{"formula": "Ga2O3 in the amorphous state", "case": "Ga atom (bonded to 4 O at 1.81 to 1.86 Å) (the higher in coupling of 2 such), defect-free, melt-quenched sample 4", "xc": "HSE06 on r²SCAN geometries", "remark": "such values missed their lab check; a learned potential made the glass", "⁷¹Ga NMR quadrupolar coupling parameter C_Q [MHz]": 9.9}
{"formula": "InGaZnO4 in the amorphous state", "case": "Ga atom (bonded to 4 O at 1.82 to 1.88 Å), defect-free, melt-quenched sample 3", "xc": "HSE06 on r²SCAN geometries", "remark": "such values missed their lab check; a learned potential made the glass; the sign means little, as η is near 1", "⁷¹Ga NMR quadrupolar coupling parameter C_Q [MHz]": -10.5}
{"formula": "amorphous indium gallium zinc oxide with an atomic ratio of In:Ga:Zn = 4:1:1", "case": "Ga atom (bonded to 4 O and 1 H; to 6 O without the defect; 1.74 Å from the defect) at an O vacancy holding one H (charge -1; as H on metal; the missing O was bonded to 2 In, 1 Ga and 1 Zn; nearest metals Zn at 1.8 Å, In at 1.8 Å, Zn at 2.5 Å, In at 2.7 Å and In at 3.5 Å)", "xc": "HSE06 on r²SCAN geometries", "remark": "such values missed their lab check; a learned potential made the glass; it may ionize in a larger cell; metals trap two of the electrons, and in HSE06 such forms are almost never as stable as charge +1", "⁷¹Ga NMR quadrupolar coupling parameter C_Q [MHz]": -19.1}
{"formula": "a-InGaO (In:Ga = 1:2)", "case": "Ga atom (bonded to 6 O at 1.92 to 2.14 Å), defect-free, melt-quenched sample 1", "xc": "r²SCAN with semicore states", "remark": "such values missed their lab check; a learned potential made the glass", "⁷¹Ga NMR quadrupolar coupling parameter C_Q [MHz]": -14.6}
{"formula": "amorphous indium gallium zinc oxide with an atomic ratio of In:Ga:Zn = 1:2:1", "case": "Ga atom (bonded to 4 O; to 5 O without the defect; 2.67 Å from the defect) at interstitial H (charge +1; as a hydroxyl; nearest metals Ga at 2.4 Å, Ga at 2.4 Å, Ga at 2.7 Å, Ga at 2.8 Å and Ga at 3.2 Å)", "xc": "LAK on r²SCAN geometries", "remark": "such values missed their lab check; a learned potential made the glass; includes a lasting rearrangement of the glass; the sign means little, as η is near 1", "⁷¹Ga NMR quadrupolar coupling parameter C_Q [MHz]": -14.7}
{"formula": "amorphous In-Ga-Zn oxide (In:Ga:Zn = 1:4:1)", "case": "Ga atom (bonded to 5 O; 3.62 Å from the defect) at interstitial H (charge -1; as H on metal; nearest metals Zn at 1.6 Å, Ga at 1.8 Å, Ga at 2.7 Å, Ga at 3.4 Å and Ga at 3.4 Å)", "xc": "LAK on r²SCAN geometries", "remark": "such values missed their lab check; a learned potential made the glass; usually not the lowest form at this charge", "⁷¹Ga NMR quadrupolar coupling parameter C_Q [MHz]": -18.3}
{"formula": "amorphous indium gallium zinc oxide with an atomic ratio of In:Ga:Zn = 3:1:2", "case": "Ga atom (with a share of the trapped electrons; neighbours O at 1.85, 1.88 and 1.90 Å; nearest metal In at 2.55 Å; 1.7 Å from the defect) at an O vacancy (charge 0; the missing O was bonded to 1 In, 1 Ga and 2 Zn; nearest metals Ga at 1.7 Å, In at 1.9 Å, Zn at 2.4 Å, Zn at 2.9 Å and Zn at 2.9 Å)", "xc": "r²SCAN", "remark": "such values missed their lab check; a learned potential made the glass; includes a lasting rearrangement of the glass", "⁷¹Ga NMR quadrupolar coupling parameter C_Q [MHz]": -15.1, "quadrupolar asymmetry parameter ηQ": 0.75}
{"formula": "amorphous indium gallium zinc oxide with an atomic ratio of In:Ga:Zn = 1:3:2", "case": "Ga atom (bonded to 4 O; 2.43 Å from the defect) at an O vacancy holding one H (charge -1; as H on metal; the missing O was bonded to 3 Ga; nearest metals Ga at 1.4 Å, In at 2.1 Å, Zn at 2.4 Å, Ga at 3.3 Å and Ga at 3.4 Å)", "xc": "LAK on r²SCAN geometries", "remark": "such values missed their lab check; a learned potential made the glass; metals trap two of the electrons, and in HSE06 such forms are almost never as stable as charge +1; the sign means little, as η is near 1", "⁷¹Ga NMR quadrupolar coupling parameter C_Q [MHz]": 21.0}
{"formula": "a-GaZnO (Ga:Zn = 2:1)", "case": "Ga atom (bonded to 4 O; 3.06 Å from the defect) (the higher in coupling of 2 such) at interstitial H (charge +1; as a hydroxyl; nearest metals Zn at 2.3 Å, Ga at 2.4 Å, Zn at 2.6 Å, Zn at 2.8 Å and Ga at 3.1 Å)", "xc": "r²SCAN", "remark": "such values missed their lab check; a learned potential made the glass", "⁷¹Ga NMR quadrupolar coupling parameter C_Q [MHz]": 13.8, "quadrupolar asymmetry parameter ηQ": 0.44}
{"formula": "amorphous In-Ga-Zn oxide (In:Ga:Zn = 2:1:1)", "case": "Ga atom (with a share of the trapped electrons; neighbours O at 1.88, 1.89 and 1.99 Å; nearest metal In at 2.80 Å; 1.66 Å from the defect) at an O vacancy (charge 0; the missing O was bonded to 2 In, 1 Ga and 1 Zn; nearest metals Ga at 1.7 Å, In at 2.0 Å, In at 2.2 Å, Zn at 2.2 Å and Zn at 3.1 Å)", "xc": "LAK on r²SCAN geometries", "remark": "such values missed their lab check; a learned potential made the glass; it may ionize in a larger cell", "⁷¹Ga NMR quadrupolar coupling parameter C_Q [MHz]": 14.5, "quadrupolar asymmetry parameter ηQ": 0.35}
{"formula": "amorphous indium gallium zinc oxide with an atomic ratio of In:Ga:Zn = 4:2:3", "case": "Ga atom (bonded to 4 O; 2.30 Å from the defect) at an O vacancy (charge +2; the missing O was bonded to 1 In, 1 Ga and 1 Zn; nearest metals Zn at 2.2 Å, In at 2.2 Å, Ga at 2.3 Å, Zn at 3.3 Å and In at 3.4 Å)", "xc": "r²SCAN", "remark": "such values missed their lab check; a learned potential made the glass", "⁷¹Ga NMR quadrupolar coupling parameter C_Q [MHz]": 24.2, "quadrupolar asymmetry parameter ηQ": 0.59}
{"formula": "a-GaZnO (Ga:Zn = 1:2)", "case": "Ga atom (bonded to 4 O; 3.64 Å from the defect) at interstitial H (charge -1; as a hydroxyl; nearest metals Ga at 2.3 Å, Zn at 2.3 Å, Zn at 2.4 Å, Zn at 2.6 Å and Zn at 2.7 Å)", "xc": "HSE06 on r²SCAN geometries", "remark": "such values missed their lab check; a learned potential made the glass; metals trap two of the electrons, and in HSE06 such forms are almost never as stable as charge +1; includes a lasting rearrangement of the glass", "⁷¹Ga NMR quadrupolar coupling parameter C_Q [MHz]": -14.2}